We ran DFT (LDA) on rhombohedral Fe₂AsI (space group #160) (remark: doubtful: the run may have ended in a false, metastable or unconverged electronic or spin state) and found that its DOS near EF (about ±0.2 eV) is 1.043 states/eV per atom, its average Fermi velocity is 1.997 10⁵ m/s, its spin polarisation near the Fermi level is 8.65 % and its maximum local spin moment is 2.391 μ_B. We ran DFT-PBEsol on La2TaNbO8 (space group C2) and found that its calculated lowest direct band-gap energy E_dir is 3.852 eV. When monoclinic Ba₂GeSe₂S₂ (space group #11) is calculated with SevenNet-l3i5 (machine-learned potential), the formation energy per atom is -1.41 eV atom⁻¹. We ran WC on tetragonal PdNi₅ (space group #123) (ferromagnetically ordered) and found that its DOS near EF (about ±0.2 eV) is 1.681 states/eV per atom, its spin polarisation near the Fermi level is -78.03 % and its maximum local spin moment is 0.697 μ_B. When tetragonal HfPb₄Ba₂O₈ (space group #139) (P = 9 GPa) is calculated with hybrid DFT (HSE06), the calculated lowest direct band-gap energy E_dir is 1.685 eV. We ran hybrid DFT (HSE06) on orthorhombic Y₄La (space group #65) (remark: without LO-TO splitting) and found that its top zone-centre optical mode is 168 cm-1. We ran DFT (LDA) on trigonal IrSeF (space group #156) and found that its average volume per atom is 15.5 Å³/atom. When Al5P3As2 (space group C2) (on the lattice of Ga5P3As2) is calculated with HSE06@PBE, the calculated band-gap energy is 2.16 eV. We ran DFT (r2SCAN) on CsLiHg4Bi2 (space group P3m1) and found that its DOS near EF (about ±0.2 eV) is 0.236 states/eV per atom. When triclinic C₄H₁₂P₁₀S₈ (space group #2) (P = 2 GPa) is calculated with r2SCANh, the calculated band-gap energy is 1.11 eV. We ran DFT (r2SCAN) on monoclinic SrN₆ (space group #11) (cell parameters taken from BaN₆) and found that its calculated lowest direct band-gap energy E_dir is 4.401 eV. When tetragonal ScYSe (space group #129) (cell parameters taken from YScTe) is calculated with PET-MAD-S 1.6 (machine-learned potential), the bulk modulus B0 is 46 GPa. We ran DFT (r2SCAN) on rhombohedral La₂AsN (space group #166) and found that its ρ_calc is 6.449 g/cm^3 and its mean nearest-neighbour (NN) spacing is 2.807 angstrom. We ran DFT-PBEsol on orthorhombic AuRbO₂ (space group #63) and found that its calculated band-gap energy is 1.45 eV. When orthorhombic Fe₂MnSiGe (space group #25) is calculated with DFT (r2SCAN), the average volume per atom is 13.3 Å³/atom. We ran DFT-PBEsol on tetragonal Zn₃MgSr₄ (space group #141) and found that its average volume per atom is 29.5 Å³/atom. When Ca4SbBr5 (space group C2/m) (+3% uniaxial strain along [010], other dimensions held) is calculated with DFT-PBEsol, the hole eff. mass (directional harmonic avg.) is 0.561 m0, the strain energy is 4.036 meV atom⁻¹ and the uniaxial stress (tension positive) is 1.296 GPa. When rhombohedral Ti₂GaCuO₆ (space group #146) (biaxially strained by -1.2% in the (101̄0) plane) is calculated with hybrid DFT (HSE06), the calculated band-gap energy is 2.03 eV. When CaFeIrGe2 (space group F222) (I-4m2 order) is calculated with hybrid DFT (HSE06), the magnetic moment is 0.64 μ_B/atom. When tetragonal Ag₁₂NbZrSb₂ (space group #139) is calculated with DFT-PBEsol, the elastic stiffness coefficient c33 is 134.3 GPa, the elastic stiffness coefficient c44 is 39.84 GPa and the ν (Hill average) is 0.407. We ran DFT-PBEsol on orthorhombic CdHg₃S₄ (space group #38) and found that its ρ_calc is 6.898 g/cm^3, its mean nearest-neighbour (NN) spacing is 2.540 angstrom, its cell length a is 4.158 angstrom, its b-axis lattice constant is 8.309 angstrom, its c is 11.74 angstrom and its mean distance between the cadmium site and the 4 closest atoms is 2.532 angstrom. When monoclinic ZrTi₂SiGe₅ (space group #5) is calculated with rev-vdW-DF2, the DOS near EF (about ±0.2 eV) is 0.461 states/eV per atom. We ran BEEF-vdW on rhombohedral Au₄BaSb₂ (space group #166) and found that its DOS near EF (about ±0.2 eV) is 0.242 states/eV per atom. We ran DFT (r2SCAN) on triclinic Li₂HPS₄ (space group #1) (under uniaxial strain of -3% in the [100] direction, other dimensions fixed) and found that its strain energy is 2.674 meV atom⁻¹ and its uniaxial stress (tension positive) is -1.319 GPa.